First-principles data

## UNi2B2 in I4/mmm
r2SCAN meta-GGA results
formation energy from the elements: -0.32 eV/atom

## scheelite-type HoVO4
r2SCAN meta-GGA results
formation energy from the elements: -3.30 eV/atom

## ScZr3Cd4 in I4/mmm
r2SCAN meta-GGA results
formation energy from the elements: -0.16 eV/atom

## K2CuGaP2 in Pnma
r2SCAN+rVV10 results
formation energy from the elements: -0.51 eV/atom

## KMgBi in P4/nmm
r2SCAN meta-GGA results
formation energy from the elements: -0.63 eV/atom

## Li7PbSi2 in Cmmm
r2SCAN meta-GGA results
formation energy from the elements: -0.28 eV/atom

## Nb3As in I-4
r2SCAN meta-GGA results
formation energy from the elements: -0.49 eV/atom

## AuSnSb in R3m
r2SCAN meta-GGA results
formation energy from the elements: -0.07 eV/atom

## La2Al2Cl in R-3m
r2SCAN+rVV10 results
formation energy from the elements: -1.16 eV/atom

## LiAg in Pnma
r2SCAN meta-GGA results
formation energy from the elements: -0.17 eV/atom

## Dy2MgO2Cl4 in P-3m1
r2SCAN+rVV10 results
formation energy from the elements: -3.10 eV/atom

## CoGaO3 in R-3
r2SCAN+U results
formation energy from the elements: -1.65 eV/atom

## ScI3Cl2 in C2/m
r2SCAN+rVV10 results
formation energy from the elements: -1.33 eV/atom

## Sr3CaF8 in Pm-3m
r2SCAN meta-GGA results
formation energy from the elements: -4.23 eV/atom

## Ba3Al2Ge2 in Immm
r2SCAN meta-GGA results
formation energy from the elements: -0.59 eV/atom

## AcZn3N3 in P6_3/m
HSE06 hybrid DFT results
formation energy from the elements: -0.35 eV/atom

## LiLaPo2 in P3m1
r2SCAN+rVV10 results
formation energy from the elements: -1.30 eV/atom

## AgPbMgF7 in Imma
r2SCAN meta-GGA results
formation energy from the elements: -2.43 eV/atom

## alpha-NaFeO2 in R-3m
r2SCAN meta-GGA results
formation energy from the elements: -1.74 eV/atom
measured: formation enthalpy = -698 kJ/mol (trigonal, 298 K)

## SmMgCuAs2 in P6_3mc
r2SCAN meta-GGA results
formation energy from the elements: -0.96 eV/atom

## NaCl-type CdTe
r2SCAN meta-GGA results
formation energy from the elements: -0.40 eV/atom
measured: CdTe (F-43m): formation enthalpy = -24.3 kcal/mol, or -0.5269 eV/atom (298 K)

## LiSn2Br5 in C2/c
r2SCAN+rVV10 results
formation energy from the elements: -1.05 eV/atom

## PbLa2S4 in I-42d
r2SCAN meta-GGA results
formation energy from the elements: -1.97 eV/atom

## RbGeAsI6 in R3
r2SCAN meta-GGA results
formation energy from the elements: -0.55 eV/atom